DFT results

HSE06 on r²SCAN+rVV10 geometries run on substitutionally Re-doped HfS₂ (P-3m1, 11.1% of Hf sites, 1.7×10²¹ cm⁻³), neutral dopants periodically arranged in the layered bulk, cell fixed to the undoped r2SCAN+rVV10 one, spin-orbit interaction omitted (remark: not checked against measurements) finished: theoretical mean energy of the minority-spin Re d level in the gap (above the valence band edge) = 1.75 eV, theoretical bottom of the minority-spin Re d level in the gap (above the valence band edge) = 1.72 eV, theoretical top of the minority-spin Re d level in the gap (above the valence band edge) = 1.77 eV, filling of the minority-spin Re d level in the gap = 0.0 %, share on Re of the minority-spin Re d level in the gap = 43 %